DFT results

crystal & method & remark & result \\
\hline
R-3m Ge4As2Te7(0001) on P-421m BaSe3(101) & r²SCAN+rVV10 & - & work of separation (WoS) 0.376 J m-2; minimum atom–atom distance between film and substrate 3.18 Å; interface dipole potential step ΔV 0.474 eV \\
Cmcm Nb2B3(010) on Fm-3m PbSe(110) & r²SCAN+rVV10 & this method failed a lab check: work of separation & work of separation (WoS) 2.14 J m-2 \\
Ag2SiS3(001) [P2_1/c] covered by WN(10-10) [P-6m2] & r²SCAN+rVV10 & this method failed a lab check: work of separation & work of separation (WoS) 0.450 J m-2 \\
P21/m TaSe3(001) on Pca21 HfO2(110) & r²SCAN+rVV10 & - & minimum atom–atom distance between film and substrate 2.82 Å; interface dipole potential step ΔV 0.147 eV \\
Cu(111) [Fm-3m] covered by SiTe2(0001) [P-3m1], fit 2 & r²SCAN+rVV10 & - & work of separation (WoS) 1.67 J m-2; minimum atom–atom distance between film and substrate 2.45 Å; work function of SiTe2 minus that of Cu 0.285 eV \\
Au(110) [Fm-3m] on Sr2GeSe4(100) [Ama2], fit 4 & r²SCAN+rVV10 with HSE06 band edges & this method failed a lab check: a barrier's change between two metals on one substrate & n-type SBH 0.627 eV; p-type SBH 2.01 eV \\
HfRu(110) [Pm-3m] on YVO4(100) [I4_1/amd] & r²SCAN+rVV10 with HSE06 band edges & this method failed a lab check: a barrier's change between two metals on one substrate & n-type SBH 0.350 eV; p-type SBH 4.10 eV \\
WTe2/Mo0.75W0.25Te2 heterobilayer & HSE06 with r²SCAN's spin-orbit shift & - & calculated band gap of Mo0.75W0.25Te2 1.33 eV; calculated band gap of WTe2 1.14 eV \\